Calculated properties

compound  system  method  remark  result
tetragonal SrTiO3  vacancy-hydrogen pair (V_Sr–H_i), charge 0, spin 1/2, about C1 symmetry, nucleus: O with 2 Ti at 1.88 to 1.98 Å and 3 Sr at 2.70 to 2.78 Å, 2.76 Å from the atom with the most spin  PBEsol on HSE06 geometries  this charge is never the stable one; some of the distortion may be the host's own  isotropic part of the ¹⁷O hyperfine tensor -3.52 MHz; ¹⁷O dipolar hyperfine coupling T (A∥ = a_iso + 2T) -9.57 MHz; spin density integrated over the atom's Voronoi cell 0.061 electrons
baddeleyite-type HfO2  silicon-hydrogen pair (Si_Hf–H_i), charge 0, spin 1/2, about C1 symmetry, nucleus: O with 1 Si at 1.67 Å and 2 Hf at 2.13 to 2.18 Å, 1.67 Å from the atom with the most spin  DFT-HSE06  this charge is never the stable one  isotropic part of the ¹⁷O hyperfine tensor -56.7 MHz; ¹⁷O dipolar hyperfine coupling T (A∥ = a_iso + 2T) -13.0 MHz; ¹⁷O NQCC -3.03 MHz; EFG asymmetry parameter η 0.65; spin density integrated over the atom's Voronoi cell 0.074 electrons; spin-up minus spin-down s occupation in the atom's PAW sphere 0.007 electrons